Simulation summary

triclinic ordered PbSnSe₀.₅Te₁.₅ [P1], Sb at the Se position, 1-in-4 replacement
functional: r²SCAN
remark: doubtful: it includes the strain energy of another functional's geometry
substitution energy E_sub: 1.31 eV

rhombohedral TiMoC [R3m], N at the C position (site 2 of 2), 1-in-8 replacement
functional: HSE
substitution energy E_sub: -1.11 eV

tetragonal Ti₂CoZn [P4/mmm], Au at the Zn position, 1-in-8 replacement
functional: r²SCAN+rVV10
remark: doubtful: the cells may be in different spin or electronic states, so their differences needn't come from the stated change
substitution energy E_sub: -2.62 eV

CrB-type NbB [Cmcm], Ga substituting for B, 1 in 14
functional: SOGGA11
remark: doubtful: it includes the strain energy of another functional's geometry
substitution energy E_sub: 2.46 eV

AlSBr [C2/m], Ge substituting for Al, 1 in 12
functional: rVV10
substitution energy E_sub: 2.85 eV

V₂GaC MAX phase, Ni at the Ga position, 1-in-8 replacement
functional: PET-OMat-S (machine-learned potential)
substitution energy E_sub: 0.91 eV

Ni3AgIn2 [P-6m2], Si substituting for In (6-fold site), 1 in 12
functional: HSE
substitution energy E_sub: -0.23 eV

SrPtZn [P-6m2], Ni substituting for Zn, 1 in 8
functional: GGA-PBEsol
remark: doubtful
substitution energy E_sub: 0.85 eV

In2GaP2As [Cm], Hg substituting for In (next to 1 As and 3 P), 1 in 12
functional: r²SCAN
substitution energy E_sub: 1.66 eV

WRh3 [P63/mmc], Mo substituting for W, 1 in 6
functional: r²SCAN+rVV10
substitution energy E_sub: 0.07 eV

4Hb-tantalum(IV) sulfide, Al at the Ta position (site 1 of 2), 1-in-12 replacement
functional: rVV10
substitution energy E_sub: 0.73 eV

BaI2O6 [C2/c], N substituting for O (site 3 of 3), 1 in 24
functional: HSE
substitution energy E_sub: 4.91 eV

rutile-type silicon dioxide, Cr at the Si position, 1-in-16 replacement
functional: GGA-PBEsol
substitution energy E_sub: 3.11 eV

L12 FePd3 [Pm-3m], Mn substituting for Pd, 1 in 24
functional: r²SCAN
substitution energy E_sub: -0.41 eV

CdAs2 [I4122], Cu substituting for Cd, 1 in 8
functional: revTPSS
remark: doubtful: it includes the strain energy of another functional's geometry
substitution energy E_sub: 1.10 eV

orthorhombic tantalum(V) oxide [Cmmm], Mn at the Ta position, 1-in-12 replacement
functional: GGA-PBEsol
substitution energy E_sub: 6.37 eV